(11-20)-oriented rhombohedral AgScS2 surface in No. 160
functional: RPBE
remark: relaxed again to a volume 10% larger than its try's
adsorption energy of H by RPBE: 1.23 eV

monoclinic MnPSe3 (manganese phosphorus triselenide) in No. 12, (001) slab
functional: r2SCAN+rVV10
ionization energy: 5.74 eV